First-principles data

Within HSE, a B_C-Be_Si pair in 4H-carborundum (4H polytype, charge -2, spin 1/2, on the hexagonal site of Si and the quasi-cubic site of C, about Cs symmetry, nucleus: C with 4 Si at 1.87 to 1.91 Å, 3.07 Å from the atom with the most spin, mean of 2 alike) is found to have a principal ¹³C hyperfine value (smallest in size) of 12.3 MHz, a principal ¹³C hyperfine value (middle in size) of 12.5 MHz, a principal ¹³C hyperfine value (largest in size) of 24.0 MHz and a core-polarization part of the isotropic ¹³C hyperfine coupling of -3.98 MHz.